First-principles data

formula	symmetry	case	method	remark	result	lab value
intermetallic CrIr2(001) surface	Cmcm	4.2 Å thin film	r2SCAN meta-GGA	-	mean nearest-neighbour (NN) spacing 2.471 angstrom; slab thickness d between the centres of the outermost atoms 2.126 angstrom; separation of the closest pair of atoms 2.462 angstrom	-
technetium tribromide (TcBr3)	Pmmn	neutral technetium vacancy defect, 32-atom simulation cell, Br-rich chemical potentials	r2SCAN+rVV10	-	ΔE_f -1.44 eV	-
Sr3TiAl2O9 (strontium titanium aluminum oxide)	P-3m1	neutral aluminum vacancy defect, 45-atom host supercell, chemical potentials taken from the elemental phases	HSE06 hybrid DFT	doubtful: it includes the strain energy of another functional's geometry	ΔE_f 15.56 eV	-
Nb8Pd	I4/mmm	neutral Nb vacancy (14-fold site), 27-atom cell	r2SCAN meta-GGA	-	DOS near E_F (about ±0.4 eV) 0.916 states/eV per atom	-
intermetallic LiNbFeSn	F-43m	-	CAM-B3LYP	-	computed widest band gap in the vicinity of the Fermi level 3.650 eV; computed energy of the lowest unoccupied state relative to the highest occupied state 3.650 eV	-
Cu3P2O8	R3	tin on the phosphorus site (site 1 of 2), 1/4 substitution	DFT-LDA	not the ground state; doubtful: the moment doesn't fit the electron count, so bands are partly filled on this k-mesh	cell spin magnetic moment 2.455 μB; maximum spin magnetic moment on a single atom 0.574 μB	-
CaZrGeO5	P-1	-	evGW0@PBEsol	-	computed widest band gap in the vicinity of the Fermi level 6.221 eV; computed energy of the lowest unoccupied state relative to the highest occupied state 6.221 eV	-
intermetallic MgGa2(0001) surface	P6_3/mmc	3.4 Å thin film	optB86b-vdW	doubtful: it includes the strain energy of another functional's geometry	surface energy 1.46 J m⁻²	-
CsAlSe2 (cesium aluminum selenide)	Ama2	(110) facet, 8.3 Å thin film	r2SCAN meta-GGA	-	surface energy 0.44 J m⁻²	-
SnNi2Se3	P-3m1	-	r2SCAN meta-GGA	-	unit-cell parameter a 7.140 angstrom; c-axis length 5.185 angstrom; theoretical density 6.863 g/cc; mean nearest-neighbour (NN) spacing 2.423 angstrom; separation of the closest pair of atoms 2.356 angstrom	-
Pb5SnS5Se	P3m1	Ag substituting for Sn, 1 in 4	DFT (PBEsol)	doubtful	substitution energy 0.91 eV	-
ZnMoO4	P2/c	As substituting for Zn, 1 in 4	HSE06 hybrid DFT	-	unit-cell parameter a 4.753 angstrom; b-axis length 5.738 angstrom; c-axis length 5.029 angstrom; doped-site bond distance d_avg, averaged over the 6 nearest neighbours 2.239 angstrom; volumetric strain based on volume per atom 3.896 %	-
CdZn2STe2	P3m1	(11-20) surface, 8.5 Å film	r2SCAN+SOC	-	electron affinity χ 3.64 eV	-
CsFeF4 (cesium iron fluoride)	Pbcm	-	HSE06 hybrid DFT	not the ground state	E_f -2.80 eV per atom	-
cubic scandium oxide	-	-	M05	-	computed widest band gap in the vicinity of the Fermi level 6.648 eV; computed energy of the lowest unoccupied state relative to the highest occupied state 6.648 eV	band gap 5.9 eV (single crystal)
intermetallic K3AuSn4	Pmmn	neutral helium interstitial defect, 32-site supercell	HSE06 hybrid DFT	-	computed widest band gap in the vicinity of the Fermi level 0.797 eV; computed energy of the lowest unoccupied state relative to the highest occupied state 0.797 eV	-